Simulation summary

According to MACE-MPA-0 (machine-learned potential), Zn2SiGeN4 [No. 7] (+1% (001) biaxial strain) has a strain energy per atom of 2.411 meV/atom and an average of the two in-plane principal stresses (tension taken as positive) of 3.423 GPa.